Computed values

Compound	Symmetry	System	Functional	Remark	ΔE_sub [eV]
cubic barium disilicide	-	point defect N_Si, substitution level 1/32	SevenNet-l3i5 (machine-learned potential)	-	0.0
PbSnS2	Pmmm, no. 47	point defect Sb_S (next to 2 Pb and 4 Sn), substitution level 1/12	AM05	doubtful: it includes the strain energy of another functional's geometry	1.4
Fe11Si5	Pm-3m, no. 221	point defect Mo_Fe (next to 3 Fe and 5 Si), substitution level 1/22	GGA-PBEsol	-	1.1
AuBa2O2Cl	R-3m, no. 166	point defect Br_Cl, substitution level 1/7	GGA-PBEsol	-	0.4
CuAg5	P-3m1, no. 164	point defect Li_Cu, substitution level 1/4	rev-vdW-DF2	doubtful: it includes the strain energy of another functional's geometry	-0.7
RhV8	I4/mmm, no. 139	point defect Hf_V (next to 8 V), substitution level 1/24	mBEEF	doubtful: it includes the strain energy of another functional's geometry	0.9
B11 AuTi	-	point defect Pd_Ti, substitution level 1/16	r2SCAN+SOC	doubtful: it includes the strain energy of another functional's geometry	1.0
defect chalcopyrite manganese gallium selenide	-	point defect Cr_Mn, substitution level 1/5	r2SCAN meta-GGA	-	1.1